First-principles data

- bare m-ZrO2(-111) surface, surface Zr atom (bonded to 6 O, and to N of the adsorbate; 1.1 Å below the adsorbate-free surface's top heavy atom) beside intact adsorbed aniline, coverage 0.75 per nm²: PBEsol ΔSCF on r2SCAN+rVV10 geometries (remark: its lab check passed, but had no case like this; its calibration, in a metal, may not carry over; less sure for a transition metal in a compound) core-level Zr 3d5/2 binding energy (from the vacuum level of the adsorbate-free surface, calibrated to one measured line) 186.50 eV